DFT results

SiF4 adsorbed on bare bixbyite Y2O3(111), coverage 0.52 per nm², intact
functional: r²SCAN+rVV10
remark: at best metastable, as a reacted form is lower in r2SCAN+rVV10
shortest bond from adsorbate F to surface Y: 2.28 Å
shortest bond from adsorbate Si to surface O: 1.66 Å
largest change in Si-F bond length on adsorption: 0.196 Å